{"formula": "orthorhombic perovskite HoTiO3", "case": "element: O", "xc": "r²SCAN, harmonic", "lowest optical phonon at Γ (negative if imaginary) by r2SCAN [cm⁻¹]": 83, "highest phonon at Γ without the LO shift by r2SCAN [cm⁻¹]": 588, "lowest phonon among the waves that double the cell (negative if imaginary) by r2SCAN [cm⁻¹]": 65, "most imaginary phonon (negative, or 0 if there is none) by r2SCAN [cm⁻¹]": 0, "top of the phonon spectrum by r2SCAN [cm⁻¹]": 590, "mean phonon frequency by r2SCAN [cm⁻¹]": 329}
{"formula": "Li2SbO(PO4)", "sg": "P4/ncc", "xc": "r2SCAN", "density [g/cm³]": 3.56, "energy above competing phases [meV/atom]": 143, "cohesive energy [eV/atom]": 4.69}